rev-vdW-DF2 gives the reaction Rh(CH$_{2}$CCH$_{2}$)(CO)$_{2}$* → Rh(CO)$_{2}$* + CH$_{2}$CCH$_{2}$* on Si-terminated MnP-type RhSi(011) (axes b < a < c) a Rh-C bond length in the transition state (breaking bond) of 4.07 Å, a modulus of the imaginary harmonic frequency of the transition structure on a rigid slab of 144 1/cm, a net Bader charge of the adsorbate at the transition state of -1.96 e and a ZPE correction to E$_{a}$,fwd of -0.06 eV. rev-vdW-DF2 predicts that the reaction Rh(cod)(Cp)* → Rh(cod)* + (Cp)* on Rh(211) (cod: 1,5-cyclooctadiene) has a Rh-C bond length in the transition state (breaking bond) of 2.46 Å, a modulus of the imaginary harmonic frequency of the transition structure on a rigid slab of 101 1/cm, a net Bader charge of the adsorbate at the transition state of -0.21 e and a ZPE correction to E$_{a}$,fwd of -0.05 eV. rev-vdW-DF2 predicts that the ligand-loss step on Al/Rh-terminated RhAl(110) (Rh(CH$_{3}$CH(CH$_{2}$)CH$_{3}$)(PF$_{3}$)$_{2}$* → Rh(PF$_{3}$)$_{2}$* + CH$_{3}$CH(CH$_{2}$)CH$_{3}$*) has a Rh-C bond length in the transition state (breaking bond) of 2.45 Å, a modulus of the imaginary harmonic frequency of the transition structure on a rigid slab of 114 1/cm, a net Bader charge of the adsorbate at the transition state of -1.34 e and a ZPE correction to E$_{a}$,fwd of -0.07 eV.